DFT results

Calculations on Au replacing Pd (Au(Pd)) in hexagonal Zn2CuPdBa4 in No. 187 (1/4 substitution) with vdW-DF2 yield an electronic DOS in a window of about ±0.4 eV centered on the Fermi energy of 0.915 states/eV per atom.

With optPBE-vdW, we obtain for P substituting for S in Pd3S in Cmcm (25% P) an electronic DOS in a window of about ±0.4 eV centered on the Fermi energy of 0.593 states/eV per atom.

Calculations on a neutral Ni vacancy (V(Ni)) in tetragonal Ga2NiPtSr in No. 129 (30 atoms/cell) with hybrid DFT (HSE06) yield an electronic DOS in a window of about ±0.4 eV centered on the Fermi energy of 0.390 states/eV per atom.

With r2SCAN+rVV10, we obtain for Nb substituting for Mo in TiMoNi2Al4 in Pmm2 (1 in 4) an electronic DOS in a window of about ±0.4 eV centered on the Fermi energy of 0.648 states/eV per atom.

Calculations on tetragonal Ti6C2N in No. 136 with DFT (LDA) yield an electronic DOS in a window of about ±0.4 eV centered on the Fermi energy of 0.648 states/eV per atom.

Calculations on RbCoF3 in P4/mmm with DFT (r2SCAN) (remark: doubtful: the run may have ended in a false, metastable or unconverged electronic or spin state) yield an electronic DOS in a window of about ±0.4 eV centered on the Fermi energy of 0.707 states/eV per atom.

With AM05, we obtain for a neutral Cu vacancy (site 4 of 4) in AuCu7Sn8 in P-3m1 (48-atom cell) an electronic DOS in a window of about ±0.4 eV centered on the Fermi energy of 0.350 states/eV per atom.

With DFT (LDA), we obtain for orthorhombic Sn4Mn in No. 69 an electronic DOS in a window of about ±0.4 eV centered on the Fermi energy of 0.677 states/eV per atom and a largest atomic spin magnetic moment of 2.135 Bohr magnetons.

Calculations on Bi substituting for Sb (next to 4 In) in In4AlAs3Sb2 in R3m (1 in 8) with DFT-PBEsol yield an electronic DOS in a window of about ±0.4 eV centered on the Fermi energy of 0.069 states/eV per atom.

Calculations on tetragonal Au3PtZr2 in No. 99 with mBEEF yield an electronic DOS in a window of about ±0.4 eV centered on the Fermi energy of 0.349 states/eV per atom.

Calculations on Bi replacing Sc (Bi(Sc)) (6-fold site) in rhombohedral Sc7CBr12 in No. 146 (dopant: Bi, 14.3%) with DFT-PBEsol (remark: doubtful: a missing or small moment may come from starting with too little spin, or none) yield an electronic DOS in a window of about ±0.4 eV centered on the Fermi energy of 0.385 states/eV per atom.

With DFT-PBEsol, we obtain for Zn replacing Ag (Zn(Ag)) (site 3 of 4) in monoclinic In6Ag4Au5 in No. 8 (1/12 substitution) an electronic DOS in a window of about ±0.4 eV centered on the Fermi energy of 0.353 states/eV per atom.

Calculations on a neutral Rh vacancy in ZrRhAl5 in P4/mmm (28-atom cell) with r2SCAN+SOC yield an electronic DOS in a window of about ±0.4 eV centered on the Fermi energy of 0.311 states/eV per atom.

With DFT (r2SCAN), we obtain for orthorhombic CuRhTi6 in No. 69 an electronic DOS in a window of about ±0.4 eV centered on the Fermi energy of 0.980 states/eV per atom.

With HSEsol, we obtain for orthorhombic Ti7GdC8 in No. 69 (dopants close together) an electronic DOS in a window of about ±0.4 eV centered on the Fermi energy of 0.162 states/eV per atom, a spin polarisation in the vicinity of the Fermi level of 0.89 %, a net magnetic moment of the simulation cell (spin only) of 13.84 Bohr magnetons and a largest atomic spin magnetic moment of 6.898 Bohr magnetons.

Calculations on a neutral Ar interstitial (Ar(i)) in tetragonal GaIr2Sr2Si in No. 99 (24 atoms/cell) with DFT-PBEsol yield an electronic DOS in a window of about ±0.4 eV centered on the Fermi energy of 0.467 states/eV per atom.